Calculations on the 121Sb Mössbauer spectrum of USb in R-3m with r2SCAN+rVV10 yield an isomeric shift of Sb referred to InSb of 1.28 mm/s, a Sb Mössbauer quadrupole coupling constant e²qQ of 1.12 mm/s, an EFG tensor eigenvalue V_zz for Sb of -2.56 ×10²¹ V/m² and an EFG asymmetry parameter η at the Sb site of 0.00.
Calculations on the 121Sb Mössbauer spectrum of Pd7SnSb2 in I4/mmm with r2SCAN meta-GGA yield an isomeric shift of Sb referred to InSb of 1.48 mm/s, a Sb Mössbauer quadrupole coupling constant e²qQ of 3.79 mm/s, an EFG tensor eigenvalue V_zz for Sb of -8.64 ×10²¹ V/m² and an EFG asymmetry parameter η at the Sb site of 0.00.
With r2SCAN meta-GGA, we obtain for the 121Sb Mössbauer spectrum of Pd₈GeSb₂ in C2/m an isomeric shift of Sb referred to InSb of 1.69 mm/s, a Sb Mössbauer quadrupole coupling constant e²qQ of -1.58 mm/s, an EFG tensor eigenvalue V_zz for Sb of 3.61 ×10²¹ V/m² and an EFG asymmetry parameter η at the Sb site of 0.44.
Calculations on the 121Sb Mössbauer spectrum of SrV2SbO8 in C2/m with r2SCAN meta-GGA yield an isomeric shift of Sb referred to InSb of 2.08 mm/s, a Sb Mössbauer quadrupole coupling constant e²qQ of 1.88 mm/s, an EFG tensor eigenvalue V_zz for Sb of -4.28 ×10²¹ V/m² and an EFG asymmetry parameter η at the Sb site of 0.13.
Calculations on the 121Sb Mössbauer spectrum of BaMgAgSb₂ in I-4m2 with r2SCAN+rVV10 yield an isomeric shift of Sb referred to InSb of 0.11 mm/s, a Sb Mössbauer quadrupole coupling constant e²qQ of -9.45 mm/s, an EFG tensor eigenvalue V_zz for Sb of 21.6 ×10²¹ V/m² and an EFG asymmetry parameter η at the Sb site of 0.53.
With r2SCAN meta-GGA, we obtain for the 121Sb Mössbauer spectrum of Sc₆GeSb₂Te₃ in C2/m an isomeric shift of Sb referred to InSb of 1.51 mm/s, a Sb Mössbauer quadrupole coupling constant e²qQ of -0.34 mm/s, an EFG tensor eigenvalue V_zz for Sb of 0.77 ×10²¹ V/m² and an EFG asymmetry parameter η at the Sb site of 0.41.
With r2SCAN+rVV10, we obtain for the 121Sb Mössbauer spectrum of YAuSb in P3m1 an isomeric shift of Sb referred to InSb of 1.39 mm/s, a Sb Mössbauer quadrupole coupling constant e²qQ of 1.80 mm/s, an EFG tensor eigenvalue V_zz for Sb of -4.12 ×10²¹ V/m² and an EFG asymmetry parameter η at the Sb site of 0.00.
With r2SCAN+rVV10, we obtain for the 121Sb Mössbauer spectrum of MgSb in Pbca an isomeric shift of Sb referred to InSb of 0.50 mm/s, a Sb Mössbauer quadrupole coupling constant e²qQ of -15.43 mm/s, an EFG tensor eigenvalue V_zz for Sb of 35.2 ×10²¹ V/m² and an EFG asymmetry parameter η at the Sb site of 0.11.
With r2SCAN meta-GGA, we obtain for the 121Sb Mössbauer spectrum of Zr₅VSb₂ in I4/mcm an isomeric shift of Sb referred to InSb of 2.00 mm/s, a Sb Mössbauer quadrupole coupling constant e²qQ of 5.81 mm/s, an EFG tensor eigenvalue V_zz for Sb of 13.2 ×10²¹ V/m² and an EFG asymmetry parameter η at the Sb site of 1.
With r2SCAN meta-GGA, we obtain for the 121Sb Mössbauer spectrum of Sc₁₀Sn₃Sb₃ in P-62m an isomeric shift of Sb referred to InSb of 1.62 mm/s, a Sb Mössbauer quadrupole coupling constant e²qQ of -4.24 mm/s, an EFG tensor eigenvalue V_zz for Sb of 9.67 ×10²¹ V/m² and an EFG asymmetry parameter η at the Sb site of 0.20.
With r2SCAN+rVV10, we obtain for the 121Sb Mössbauer spectrum of Hg2AlSbCl4 in Pbcn an isomeric shift of Sb referred to InSb of 0.47 mm/s, a Sb Mössbauer quadrupole coupling constant e²qQ of -1.31 mm/s, an EFG tensor eigenvalue V_zz for Sb of 2.99 ×10²¹ V/m² and an EFG asymmetry parameter η at the Sb site of 0.71.
With r2SCAN+rVV10, we obtain for the 121Sb Mössbauer spectrum of RbK₂InSb₂ in Ibam an isomeric shift of Sb referred to InSb of 0.42 mm/s, a Sb Mössbauer quadrupole coupling constant e²qQ of 10.47 mm/s, an EFG tensor eigenvalue V_zz for Sb of -23.9 ×10²¹ V/m² and an EFG asymmetry parameter η at the Sb site of 0.28.